According to r2SCAN+U, NiAu2ScO6 [C2/c] has a second-order elastic constant C46 of 28.1 GPa.
At the r2SCAN+rVV10 level, Tl₂SnS₃ [C2/m] shows a second-order elastic constant C46 of 0.4 GPa.
According to DFT-r2SCAN, HfZrAu₂ [P4mm] has a second-order elastic constant C11 of 196 GPa, a second-order elastic constant C12 of 118 GPa, a second-order elastic constant C13 of 115 GPa, a second-order elastic constant C33 of 213 GPa, a second-order elastic constant C44 of 79.7 GPa and a second-order elastic constant C66 of 92.7 GPa.
According to r2SCAN+U, SrFe₃O(PO₄)₃ [P2₁/m] has a second-order elastic constant C11 of 111 GPa, a second-order elastic constant C12 of 60.3 GPa, a second-order elastic constant C13 of 61.6 GPa, a second-order elastic constant C22 of 239 GPa, a second-order elastic constant C23 of 68.5 GPa and a second-order elastic constant C33 of 178 GPa.
At the DFT-r2SCAN level, YNiPd [Imma] shows a second-order elastic constant C11 of 199 GPa, a second-order elastic constant C12 of 81.2 GPa, a second-order elastic constant C13 of 113 GPa, a second-order elastic constant C22 of 203 GPa, a second-order elastic constant C23 of 103 GPa and a second-order elastic constant C33 of 171 GPa.
At the DFT-r2SCAN level, CoFeRhS₄ [P4₁22] shows a second-order elastic constant C11 of 142 GPa, a second-order elastic constant C12 of 57.5 GPa, a second-order elastic constant C13 of 58.7 GPa, a second-order elastic constant C33 of 143 GPa, a second-order elastic constant C44 of 46.1 GPa and a second-order elastic constant C66 of 42.8 GPa.
At the DFT-r2SCAN level, Pb₂TmSbO₆ [C2/c] shows a second-order elastic constant C11 of 205 GPa, a second-order elastic constant C12 of 66.6 GPa, a second-order elastic constant C13 of 107 GPa, a second-order elastic constant C22 of 190 GPa, a second-order elastic constant C23 of 97.2 GPa and a second-order elastic constant C33 of 238 GPa.
According to DFT-r2SCAN, HfNi₄Zn [F-43m] has a second-order elastic constant C11 of 281 GPa, a second-order elastic constant C12 of 151 GPa and a second-order elastic constant C44 of 94.9 GPa.
According to DFT-r2SCAN, TiAuGaAl [Pmmm] has a second-order elastic constant C44 of 71.3 GPa, a second-order elastic constant C55 of 64.0 GPa and a second-order elastic constant C66 of 75.3 GPa.
According to DFT-r2SCAN, K₃Co(CN)₆ [P2₁/c] has a second-order elastic constant C44 of 6.2 GPa, a second-order elastic constant C55 of 10.7 GPa, a second-order elastic constant C66 of 2.2 GPa, a second-order elastic constant C15 of -2.6 GPa, a second-order elastic constant C25 of 2.1 GPa and a second-order elastic constant C35 of 1.4 GPa.
At the DFT-r2SCAN level, Ni₅B₃ [I4/mcm] shows a second-order elastic constant C11 of 393 GPa, a second-order elastic constant C12 of 209 GPa, a second-order elastic constant C13 of 222 GPa, a second-order elastic constant C33 of 348 GPa, a second-order elastic constant C44 of 111 GPa and a second-order elastic constant C66 of 116 GPa.
At the DFT-r2SCAN level, HoRh2Si2 [I4/mmm] shows a second-order elastic constant C11 of 278 GPa, a second-order elastic constant C12 of 138 GPa, a second-order elastic constant C13 of 102 GPa, a second-order elastic constant C33 of 284 GPa, a second-order elastic constant C44 of 96.6 GPa and a second-order elastic constant C66 of 136 GPa.
At the r2SCAN+rVV10 level, C₁₈H₁₆O₄S₂ [P-1] shows a second-order elastic constant C44 of 7.0 GPa, a second-order elastic constant C55 of 13.6 GPa, a second-order elastic constant C66 of 5.8 GPa, a second-order elastic constant C14 of -1.4 GPa, a second-order elastic constant C15 of 5.9 GPa and a second-order elastic constant C16 of -2.0 GPa.
At the DFT-r2SCAN level, AuAl₅S₈ [F-43m] shows a second-order elastic constant C11 of 126 GPa, a second-order elastic constant C12 of 81.8 GPa and a second-order elastic constant C44 of 54.5 GPa.
According to DFT-r2SCAN, Na₃Fe₂S₄ [Pnma] has a second-order elastic constant C44 of 16.1 GPa, a second-order elastic constant C55 of 13.3 GPa and a second-order elastic constant C66 of 15.9 GPa.
According to DFT-r2SCAN, CaSc₃Ni₈ [R3m] has a second-order elastic constant C11 of 224 GPa, a second-order elastic constant C12 of 105 GPa, a second-order elastic constant C13 of 93.7 GPa, a second-order elastic constant C33 of 231 GPa, a second-order elastic constant C44 of 50.1 GPa and a second-order elastic constant C14 of -13.9 GPa.